DFT results

alpha-Al2O3 (space group R-3c), N on O's site next to interstitial H, charge -1, spin 1/2, about C1 symmetry, nucleus: H with 2 Al at 1.93 to 1.96 Å and 6 O at 2.02 to 2.04 Å, part of the defect and with the most spin / r2SCAN on HSE06 geometries (remark: this charge is never the stable one) / ¹H Fermi contact coupling: 1444 MHz / ¹H dipolar hyperfine coupling T (A∥ = a_iso + 2T): 8.43 MHz / net unpaired spin inside the atomic Voronoi polyhedron: 0.656 electrons
rutile SnO2 (space group P42/mnm), vacancy of Sn next to interstitial H, charge -2, spin 1/2, about C1 symmetry, nucleus: Sn with 6 O at 1.95 to 2.09 Å, 4.74 Å from the atom with the most spin / HSE06 / net unpaired spin inside the atomic Voronoi polyhedron: 0.000 electrons
unpassivated, adsorbate-free Si(001) surface, 2×1, reaction Ga(C2H5)3(g) → Ga(C2H5)2* + C2H5* (dissociative adsorption; the two halves go to facing atoms of two dimer rows) at whichever two nearby dimer atoms give the lowest path (bare Si and bare Si), 2.36 nm² cell / r2SCAN+rVV10 (remark: not checked against measurements; a state with two lone dangling bonds may have a lower, spin-polarized form) / product energy referenced to the separated reactants: -2.92 eV
amorphous In-Ga-Zn-O (In:Ga:Zn = 4:1:1), O atom (bonded to 3 In and 1 Zn; 2.62 Å from the defect) at an O vacancy holding one H (charge +1; as H on metal; the missing O was bonded to 3 In and 1 Ga; nearest metals In at 2.1 Å, Ga at 2.2 Å, In at 2.3 Å, In at 2.7 Å and Zn at 3.0 Å) / r²SCAN (remark: not checked against measurements; a learned potential made the glass; without the cell's charged background, about 0.2 eV higher per unit of positive charge; with the core hole its sign may differ) / initial-state O 1s core-level binding energy shift relative to the O average in the defect-free film: 0.77 eV / initial-state contribution to the O 1s binding energy shift, referenced to the same atom with no defect present: 0.21 eV
wurtzite BeO with 16.7% Mg on the cation sublattice, stress-free, one quasi-random Be40Mg8O48 cell / GGA-PBEsol (remark: not checked against measurements) / ε11^S (static, ⊥ c): 7.43 / static dielectric constant along c at fixed strain: 8.71 / ε∞,⊥: 3.12 / ε∞,∥: 3.18
fluorine-on-oxygen substitutional defect in amorphous indium-gallium-zinc oxide (In:Ga:Zn molar ratio of 4:2:3), at an O site originally bonded to Ga at 1.80 Å, Zn at 1.89 Å, In at 2.14 Å / r²SCAN (remark: a learned potential made the glass; not checked against measurements; one site in one model; the ion has left its site, so it's more like an interstitial near a neutral vacancy) / (+1/-1) thermodynamic transition level below the conduction band edge: -0.80 eV
cubic Cu (copper) (space group Fm-3m, No. 225), under a constant hydrostatic tension of 2 GPa, in tension along [100], other stresses relaxed, stress and strain counted from the hydrostatic state / r²SCAN (remark: past the first instability in r2SCAN) / transverse strain perpendicular to the loading direction and to [010] at 25.6% tensile strain: -5.5 % / transverse strain perpendicular to the loading direction and to [010] at 26.2% tensile strain: -5.6 % / transverse strain perpendicular to the loading direction and to [010] at 27.5% tensile strain: -5.6 % / transverse strain perpendicular to the loading direction and to [010] at 30% tensile strain: -5.8 % / transverse strain perpendicular to the loading direction and to [010] at 32.5% tensile strain: -6.0 % / transverse strain perpendicular to the loading direction and to [010] at 35% tensile strain: -6.1 %
homogeneous gas reaction in which IrF6 and SiCl4 swap ligands to yield IrClF5 and SiCl3F / ωB97X-D3(BJ) / transition-state entropy at 298 K and 1 bar (relative to the separated reactants, quartet path, step 1 of 2): -133.6 J/(mol K) / zero-point contribution to the transition-state enthalpy (relative to the separated reactants, quartet path, step 1 of 2): -2.1 kJ/mol
Si substituting for Co at the asymmetric 61.9° grain boundary (1 -5 5)/(-7 -1 1) (Σ17) in fluorite CoSi2, lowest arrangement found, 3.96 antisite atoms per nm² / PBEsol + Landauer transport (remark: the same calculation in r2SCAN missed its lab check on pure metals' clean boundaries; includes any change in the boundary's own structure; may not be converged) / added area-specific resistance vs. the undoped boundary: -0.72 fΩ m²
a-InGaZnO4 (cooling rate 3 K/ps), O atom (bonded to 2 Ga and 2 Zn; 2.79 Å from the defect) at an O vacancy holding one H (charge +1; as H on metal; the missing O was bonded to 2 In, 1 Ga and 1 Zn; nearest metals Ga at 1.6 Å, Zn at 2.0 Å, In at 2.2 Å, In at 2.6 Å and Zn at 3.3 Å) / HSE06 on r2SCAN geometries (remark: such values missed their lab check; a learned potential made the glass) / ¹⁷O quadrupole coupling C_Q (eQV_zz/h): 2.78 MHz
Y on pristine free-standing 1L h-BN (single atom), at the transition state for passing through / r2SCAN+rVV10 / distance of the atom from the monolayer mid-plane: 0.05 Å / Bader charge of Y: 1.88 e / Hirshfeld spin population of Y, N↑ − N↓: 0.05 Bohr magnetons / net spin magnetization: 1 Bohr magnetons / shortest Y-N distance: 2.12 Å / shortest Y-B distance: 2.23 Å
IrCl2⁺ + OH + 2e⁻ channel in electron ionization of gas-phase IrCl2(OH) / r2SCAN-D4//ωB97X-D3(BJ) (remark: not checked against measurements; a ground state's spin is unsure) / 0 K thermochemical threshold energy: 12.40 eV
RhI3 adsorbed on Al/Rh-terminated RhAl(110) / detailed balance with unit sticking on rev-vdW-DF2 (remark: this method missed its lab check on binding energies; some starts fell apart, so it may be short-lived) / log10 of the desorption rate constant in s⁻¹ at 200 °C: -47.3 / log10 of the desorption rate constant in s⁻¹ at 300 °C: -35.9 / log10 of the desorption rate constant in s⁻¹ at 400 °C: -27.9
Pbcn HfO2 (001) slab in vacuum (6 cation layers), indexed on a 4.9 × 5.7 × 5.2 Å cell, with 2 H2O taken up on each face per 28 Å² cell / HSE06 on r2SCAN+rVV10 geometries (remark: this method missed its lab check; sensitive to the arrangement of H; the k-mesh can miss a band edge) / ionization energy from the bulk VBM averaged over both surfaces: 7.89 eV
SiH3(NMe2) adsorbed on bare Si0.5Ge0.5(100), with buckled dimers (p(2×2)), coverage 0.82 per nm², intact / ωB97M-V//r2SCAN+rVV10 (remark: the same calculation in r2SCAN+rVV10 missed its lab check; one random arrangement of the alloy; at best metastable, as a reacted form is lower in r2SCAN+rVV10) / energy of adsorption, negative when adsorption is favorable: -1.90 eV
RuBr(CO)2 → Ru(CO)2 + Br (gas phase) / CCSD(T)//ωB97X-D3(BJ) (remark: not checked against measurements) / bond dissociation energy (BDE) at 0 K: 3.30 eV
formation of 2 O* from surface-bound O2 on the (111) facet of Ir with an adlayer of 1.9 acetylacetonate ligands per nm², 1.61 nm² cell, acac: acetylacetonate / optB88-vdW//rev-vdW-DF2 (remark: the same calculation in rev-vdW-DF2 missed its lab check on clean surfaces' barriers; the barrier may be too high, as the path starts above the reactants' lowest state; the clean surface's cell may differ in width) / difference in gas-referenced transition-state energy between the covered and clean surfaces (covered − clean): -0.11 eV
WO2F* dissociation to WOF* + O* at the (110) surface of tungsten / harmonic transition-state theory on RPBE//rev-vdW-DF2 / log10 kf(200 °C) in s⁻¹: 12.5 / log10 kf(300 °C) in s⁻¹: 12.6 / log10 kf(400 °C) in s⁻¹: 12.6 / log10 of the reverse reaction rate per site in s⁻¹ at unit coverages and 300 °C: 5.9
reaction TaI5* + AlH3* → AlH3I* + TaI4* on the Al-terminated Al3Ta(110) surface / r2SCAN+rVV10//rev-vdW-DF2 (remark: this method puts whole depositions too far uphill) / energy change of the surface reaction, each species adsorbed on its own: -1.13 eV
6-atom copper cluster on the α-cristobalite SiO2(101) surface functionalized with 4.9 Si-CH3 groups/nm², lowest form found, unreacted with the surface / rev-vdW-DF2 (remark: the same calculation in r2SCAN+rVV10 missed its lab check) / average adatom–adatom binding energy per atom of the cluster, isolated-adatom reference (positive = attractive): 1.73 eV / reaction energy for cluster(N) → cluster(N−1) + isolated adatom, all adsorbed: 2.50 eV / formation energy per atom with respect to bulk metal: 1.61 eV / cluster binding energy per atom with respect to atoms in vacuum (> 0 if bound): 1.99 eV / E_frag (4 + 2 atoms, fragments adsorbed): 1.90 eV / E_frag (3 + 3 atoms, fragments adsorbed): 2.84 eV
Ti in place of Zr at the 180° domain wall on (010) in polar orthorhombic (Pca21) ZrO2, with the tetragonal pattern kept and the polar layers in register, charge 0, defect at (0, 0, 0) of the non-polar parent's cell, one defect per 54 Å² of wall, wall moving with oxygen staying in its cation tetrahedron / HSE06 on r2SCAN+rVV10 geometries (remark: not checked against measurements; no true barrier, as the top lies below an end in this method) / energy barrier for the DW to step through the point defect, easy direction of motion: -0.019 eV / Ea for the wall step through the defect, harder direction: 0.064 eV
aqueous etch step in which HF plus H3O⁺ breaks the Si-O bond of Si(OH)F2-OH, 3 further explicit waters, etchant at 1 mol/L, its parts already together, associative path / ωB97M-V/SMD//B3LYP-D4 (remark: this method missed its lab check) / gas-phase electronic component of the free-energy barrier at 25 °C: 1.1 kJ/mol / solvation part of ΔG_act (continuum model, T = 25 °C): -22.7 kJ/mol / zero-point energy contribution to the Gibbs free energy of activation at 25 °C: 13.7 kJ/mol / thermal enthalpy part of the Gibbs energy barrier at 25 °C: -1.3 kJ/mol / −TΔS contribution to ΔG‡ at 25 °C: 54.9 kJ/mol
orthorhombic Ni2SrP4 (space group Fddd, No. 70), r2SCAN structure, axes a < b < c / r2SCAN+SOC / ρ₀λ product along a (constant mean free path approximation): 28.2 ×10⁻¹⁶ Ω m² / resistivity–mean free path product for transport along b, constant-λ approximation: 17.9 ×10⁻¹⁶ Ω m² / resistivity–mean free path product for transport along c, constant-λ approximation: 33.0 ×10⁻¹⁶ Ω m² / resistivity-mean free path product ρλ in the constant-λ approximation (from the orientationally averaged conductivity): 24.7 ×10⁻¹⁶ Ω m²
c-indium sesquioxide, fluorine–magnesium complex (FO–MgIn), in its lowest form at each charge / HSEsol (remark: not checked against measurements) / Ω_rel at q = 0: -3.2 Å³ / lower bound over defect orientations of the formation energy change per unit tensile biaxial strain in the (001) plane, defect charge 0: 31 meV/% / (dE_f/dε_∥)_max over orientations, (001) biaxial strain, tension positive, q = 0: 39 meV/% / rate of change of the formation energy with uniaxial-stress tensile strain along [110], q = 0, lowest value over orientations: 5 meV/% / highest slope of formation energy vs. tensile strain among defect orientations, uniaxial stress along [110], charge 0: 22 meV/%